{"formula": "gaseous BeF2", "case": "name: beryllium difluoride", "xc": "binary-encounter-Bethe (BEB) theory on G0W0 levels//ωB97X-D3(BJ)", "remark": "not checked against measurements", "total electron ionization cross section at 500 eV [Å²]": 2.30, "total electron ionization cross section at 1000 eV [Å²]": 1.47}